Computed values

Task: estimate the PBEsol result for HfTiSi2O8 [Imm2, no. 44].
Answer: mean distance from Hf to its 6 nearest neighbours 2.040 Å

Task: estimate the PBE result for Hf3Zr3C2N4 [Amm2, no. 38].
Answer: mean distance from Hf to its 6 nearest neighbours 2.297 Å

Task: estimate the PBEsol result for HfZrGeSiO8 [Pm].
Answer: mean distance from Hf to its 6 nearest neighbours 2.058 Å and mean distance from Zr to its 6 nearest neighbours 2.071 Å

Task: estimate the r2SCAN+D3(BJ) result for Hf2Sn2S5Se3 [Pm, no. 6].
Answer: mean distance from Hf to its 6 nearest neighbours 2.595 Å

Task: estimate the r²SCAN result for Ba2SrHf2TiO9 [Cmmm, no. 65].
Answer: mean distance from Hf to its 6 nearest neighbours 2.069 Å

Task: estimate the PBE result for Hf2GeSiO8 [C2/m, no. 12].
Answer: mean distance from Hf to its 6 nearest neighbours 2.072 Å

Q: What does PBE give for HfTa2C3 [Immm, no. 71]?
A: The mean distance from Hf to its 6 nearest neighbours is 2.279 Å.

Q: What does r²SCAN give for Al4HfZrO10 [Amm2, no. 38]?
A: The mean distance from Hf to its 6 nearest neighbours is 2.072 Å.

Q: What does LDA give for Sc2HfZrCo4In2 [Amm2, no. 38]?
A: The mean distance from Hf to its 6 nearest neighbours is 2.602 Å.

Q: What does PBE give for HfSnGeSiO8 [P-1, no. 2]?
A: The mean distance from Hf to its 6 nearest neighbours is 2.069 Å.

Task: estimate the PBE result for Hf3SnSi2Ge2O16 [Pmm2].
Answer: mean distance from Hf to its 6 nearest neighbours 2.078 Å

Q: What does PBEsol give for Sn2Hf3GeSi2O16 [Pmm2, no. 25]?
A: The mean distance from Hf to its 6 nearest neighbours is 2.055 Å.

Task: estimate the r²SCAN result for W2HfTiO8 [Pmmm].
Answer: mean distance from Hf to its 6 nearest neighbours 2.057 Å

Task: estimate the r²SCAN result for HfZr7C2N6 [Pm].
Answer: mean distance from Hf to its 6 nearest neighbours 2.252 Å and mean distance from Zr to its 6 nearest neighbours 2.314 Å

Q: What does PBE+D3(BJ) give for Hf2ZrTiTe8 [P2/m, no. 10]?
A: The mean distance from Hf to its 6 nearest neighbours is 2.855 Å and the mean distance from Zr to its 6 nearest neighbours is 2.876 Å.

Q: What does LDA give for Zr2HfTiO8 [Immm, no. 71]?
A: The mean distance from Hf to its 6 nearest neighbours is 2.062 Å.

Q: What does PBE give for ZrHfTi2O8 [P-1]?
A: The mean distance from Hf to its 6 nearest neighbours is 2.085 Å.

Q: What does PBEsol give for HfTiGe2O8 [P-1, no. 2]?
A: The mean distance from Hf to its 6 nearest neighbours is 2.056 Å.

Task: estimate the PBEsol result for Hf3VO8 [C2/m, no. 12].
Answer: mean distance from Hf to its 6 nearest neighbours 2.073 Å

Q: What does PBEsol give for Hf3TiO8 [C222, no. 21]?
A: The mean distance from Hf to its 6 nearest neighbours is 2.064 Å.

Q: What does PBE+D3(BJ) give for WHfMoReSe8 [Pmm2, no. 25]?
A: The mean distance from Hf to its 6 nearest neighbours is 2.626 Å.

Task: estimate the r²SCAN result for Sn4Ge2HfSiO16 [Fmmm].
Answer: mean distance from Hf to its 6 nearest neighbours 2.099 Å

Q: What does PBEsol give for Ca2HfZrTe6 [P21/c, no. 14]?
A: The mean distance from Hf to its 6 nearest neighbours is 2.856 Å and the mean distance from Zr to its 6 nearest neighbours is 2.870 Å.

Task: estimate the PBE result for SnHfSi2O8 [P-1, no. 2].
Answer: mean distance from Hf to its 6 nearest neighbours 2.074 Å